DFT results

- clean Si(001)-(2×1), reaction Si2H6(g) → SiH3* + SiH3* (dissociative adsorption; the two halves go to the two atoms of one dimer) at whichever two nearby dimer atoms give the lowest path (bare Si and bare Si), 2.36 nm² cell: transition-state theory on rev-vdW-DF2//r2SCAN+rVV10 (remark: r2SCAN+rVV10 missed its lab check on barriers; a lower path may exist) log10 of the rate constant of crossing the barrier in s⁻¹ (from the adsorbed state, 800 °C) 9.4, log10 of the rate constant of crossing the barrier in s⁻¹ (from the adsorbed state, 1000 °C) 9.9
- otherwise clean Si0.5Ge0.5(001)-(2×1) coherently strained to Si (−2.0% strain), reaction BH2* → BH* + H* (decomposition of an adsorbed fragment; the group's H moves to a surface Si atom that is three or more bonds from its site, and its B atom bonds to a surface Si atom that is two bonds from its site) at the two atoms of one dimer (Si-BH2 and Si-H), 2.36 nm² cell: transition-state theory on RPBE//r2SCAN+rVV10 (remark: r2SCAN+rVV10 missed its lab check on barriers; a state with two lone dangling bonds may have a lower, spin-polarized form; one random arrangement of the alloy; the surface rearranged as it relaxed) log10 of the rate constant of crossing the barrier in s⁻¹ (400 °C) -1.7, log10 of the rate constant of crossing the barrier in s⁻¹ (600 °C) 1.9, log10 of the rate constant of crossing the barrier in s⁻¹ (800 °C) 4.1, log10 of the rate constant of crossing the barrier in s⁻¹ (1000 °C) 5.7
- OH-terminated α-cristobalite SiO2(101), 4.9 single SiOH/nm², reaction O-GaMe2* + H2O + H2O → O-GaMe(OH)* + CH4 + H2O (co-reactant's ligand exchange; following O-H* + GaMe3 → O-GaMe2* + CH4; the grafted Ga is bonded to one O and one OH of the surface), 1.63 nm² cell: transition-state theory on RPBE//r2SCAN+rVV10 (remark: r2SCAN+rVV10 missed its lab check on barriers) log10 of the rate constant of crossing the barrier in s⁻¹ (from the adsorbed state, 100 °C) -1.4, log10 of the rate constant of crossing the barrier in s⁻¹ (from the adsorbed state, 200 °C) 1.5, log10 of the rate constant of crossing the barrier in s⁻¹ (from the adsorbed state, 300 °C) 3.4, log10 of the rate constant of crossing the barrier in s⁻¹ (from the adsorbed state, 400 °C) 4.8
- H-terminated Ge(111) (one H per surface Ge atom), etch step (*Ge)3GeH + HF(g) + NH3(g) → (*Ge)3GeF + H2(g) + NH3(g) (HF replacing H, with NH3 as the proton's relay), 1.25 nm² cell: transition-state theory on HSE06-D3(BJ)//r2SCAN+rVV10 with a CCSD(T) cluster correction (remark: r2SCAN+rVV10 missed its lab check on barriers) log10 of the rate constant of crossing the barrier in s⁻¹ (from the adsorbed state, 25 °C) -14.8, log10 of the rate constant of crossing the barrier in s⁻¹ (from the adsorbed state, 250 °C) -3.5, log10 of the rate constant of crossing the barrier in s⁻¹ (from the adsorbed state, 600 °C) 2.5